crystal & space group & system & functional & remark & result \\
\hline
amorphous-phase GeSe2 & - & one N2 molecule, most stable site in a single supercell, center 3.61 Å from the nearest unperturbed host atom, shortest guest–host distance d(N–Se) = 3.53 Å & PBE0-D3(BJ) on r2SCAN+rVV10 geometries & not checked against measurements; a learned potential made the glass & dissolution energy (referenced to the free gas, negative if favorable) -0.27 eV \\
hexagonal TaSi2 & P6222, No. 180 & Fe interstitial (Fe_i) & RPBE on r2SCAN geometries & not checked against measurements & heat of solution of Fe from bulk iron 1.50 eV \\
interstitial Rh in amorphous GeSe2 & - & charge +3, Fermi level at the gap centre, ⟨lowest-energy site⟩ averaged over the simulation cells & DD-PBE0 on r2SCAN geometries & not checked against measurements; a learned potential made the glass; the guest binds to a flaw of the glass in some cells; the glass settled further in some cells & formation energy with μ_Rh set to the energy of an isolated Rh atom -2.88 eV \\
orthorhombic TiSi & Pnma, No. 62 & In on the Ti site (InTi), chemical potentials bounded by the elemental phases or spontaneous vacancy formation, competing compounds not considered & PBEsol on r2SCAN geometries & not checked against measurements & In impurity formation energy in the Ti-rich limit, referenced to bulk In 4.13 eV; In impurity formation energy in the Si-rich limit, referenced to bulk In 2.42 eV \\
orthorhombic TiSi2 & Fddd, No. 70 & Ir interstitial (Ir_i) & optB86b-vdW on r2SCAN geometries & not checked against measurements & heat of solution of Ir from bulk iridium 1.69 eV \\
hexagonal TaN & P-6m2, No. 187 & Ca on the Ta site (CaTa) & PBEsol on r2SCAN geometries & not checked against measurements; a structure wasn't relaxed in its final electronic state & heat of solution of calcium (references: bulk Ca and bulk Ta) 2.78 eV \\
interstitial Ag in amorphous TiO2 & - & charge +2, Fermi level at the gap centre, ⟨lowest-energy site⟩ averaged over the simulation cells & r2SCAN+rVV10 on r2SCAN geometries & not checked against measurements; a learned potential made the glass; charge or spin leaves the guest in some cells & insertion energy relative to bulk Ag 0.44 eV; formation energy with μ_Ag set to the energy of an isolated Ag atom -2.73 eV \\
VN & P-6m2 & interstitial F, most stable site, F next to 3 V and 6 N, F taken from HF with release of H2 & r2SCAN+rVV10 on rescaled r2SCAN geometries & not checked against measurements & solution energy without ZPE correction 4.69 eV; heat of solution with the ZPE correction calculated in r2SCAN 4.71 eV \\
amorphous TiSi2O6 & - & one Ar atom, at one cell's lowest site, centred 3.26 Å from the nearest atom of the undisturbed glass, closest contact Ar to O 3.33 Å & rev-vdW-DF2 on r2SCAN+rVV10 geometries & not checked against measurements; a learned potential made the glass; bonds of the glass change & dissolution energy (referenced to the free gas, negative if favorable) -0.27 eV \\
hexagonal Ti2AlC & P63/mmc, No. 194 & Zn on the Ti site (ZnTi) & optB86b-vdW on r2SCAN geometries & not checked against measurements & heat of solution of zinc (references: bulk Zn and bulk Ti) 3.09 eV \\
orthorhombic Mo2C & Pbcn, No. 60 & Pt on the Mo site (PtMo), chemical potentials bounded by the elemental phases or spontaneous vacancy formation, competing compounds not considered & PBEsol on r2SCAN geometries & not checked against measurements & Pt impurity formation energy in the Mo-rich limit, referenced to bulk Pt 1.62 eV; Pt impurity formation energy in the C-rich limit, referenced to bulk Pt 1.32 eV \\
orthorhombic ZrSi2 & Cmcm, No. 63 & W on the Zr site (WZr), chemical potentials bounded by the elemental phases or spontaneous vacancy formation, competing compounds not considered & PBEsol on r2SCAN geometries & not checked against measurements & W impurity formation energy in the Zr-rich limit, referenced to bulk W 2.74 eV; W impurity formation energy in the Si-rich limit, referenced to bulk W 0.46 eV \\
excess Ir atom in borophosphosilicate glass with B/Si = 3/14 and P/Si = 2/14 & - & charge +2, Fermi level at the gap centre, ⟨lowest-energy site⟩ averaged over the simulation cells & PBEsol on r2SCAN geometries & not checked against measurements; the glass is a bond-switching model & insertion energy relative to bulk Ir 7.58 eV; formation energy with μ_Ir set to the energy of an isolated Ir atom -0.80 eV \\
amorphous Na2Si2O5 & - & one H2O molecule, at one cell's lowest site, centred 1.88 Å from the nearest atom of the undisturbed glass, closest contact H to O 1.55 Å & PBE0-D3(BJ) on r2SCAN+rVV10 geometries & not checked against measurements; a learned potential made the glass; bonds of the glass change; for the intact gas, which may also react with the glass & dissolution energy (referenced to the free gas, negative if favorable) -1.25 eV \\
trigonal Ni2Al3 & P-3m1, No. 164 & Sc on the Al site (ScAl), lowest-energy inequivalent site & r2SCAN & not checked against measurements & heat of solution of scandium (references: bulk Sc and bulk Al) 0.76 eV \\
hexagonal NbSi2 & P6222, No. 180 & W on the Nb site (WNb) & optB86b-vdW on r2SCAN geometries & not checked against measurements & heat of solution of tungsten (references: bulk W and bulk Nb) 0.84 eV \\
Ti2AlN & P63/mmc & Cd on Al's site & optB86b-vdW on r2SCAN geometries & not checked against measurements & heat of solution of cadmium (references: bulk Cd and bulk Al) 0.91 eV \\
hexagonal NbN & P-6m2, No. 187 & O interstitial (O_i), ground-state configuration, O adjacent to 3 Nb and 6 N, for H2O reacting to give dissolved O and free H2 & RPBE on rescaled r2SCAN geometries & not checked against measurements & solution energy without ZPE correction 3.04 eV; heat of solution with the ZPE correction calculated in r2SCAN 2.87 eV \\
cubic IrAl & Pm-3m, No. 221 & Ge on the Ir site (GeIr) & RPBE on r2SCAN geometries & not checked against measurements & heat of solution of germanium (references: bulk Ge and bulk Ir) 3.16 eV \\
cubic ScAl & Pm-3m, No. 221 & W on the Sc site (WSc), chemical potentials bounded by the elemental phases or spontaneous vacancy formation, competing compounds not considered & r2SCAN & not checked against measurements & W impurity formation energy in the Sc-rich limit, referenced to bulk W 2.39 eV; W impurity formation energy in the Al-rich limit, referenced to bulk W 1.40 eV \\
cubic CoSi & P213, No. 198 & N interstitial (N_i), ground-state configuration, N adjacent to 2 Si and 3 Co, for NH3 reacting to give dissolved N and free H2 & r2SCAN+rVV10 on rescaled r2SCAN geometries & not checked against measurements & solution energy without ZPE correction 3.82 eV; heat of solution with the ZPE correction calculated in r2SCAN 3.43 eV \\
trigonal W2C & P-31m, No. 162 & Ta on the W site (TaW), chemical potentials bounded by the elemental phases or spontaneous vacancy formation, competing compounds not considered & RPBE on r2SCAN geometries & not checked against measurements & Ta impurity formation energy in the W-rich limit, referenced to bulk Ta -1.07 eV; Ta impurity formation energy in the C-rich limit, referenced to bulk Ta -1.12 eV \\
extra Y atom in porous organosilicate glass (SiCOH) with two methyl groups to three Si & - & charge +2, Fermi level at the gap centre, ⟨lowest-energy site⟩ averaged over the simulation cells & DD-PBE0 on r2SCAN geometries & not checked against measurements; the glass is a bond-switching model & formation energy with μ_Y set to the energy of an isolated Y atom -4.52 eV \\
cubic RuTi & Pm-3m, No. 221 & La on the Ti site (LaTi), chemical potentials bounded by the elemental phases or spontaneous vacancy formation, competing compounds not considered & optB86b-vdW on r2SCAN geometries & not checked against measurements & La impurity formation energy in the Ru-rich limit, referenced to bulk La 2.01 eV; La impurity formation energy in the Ti-rich limit, referenced to bulk La 3.54 eV \\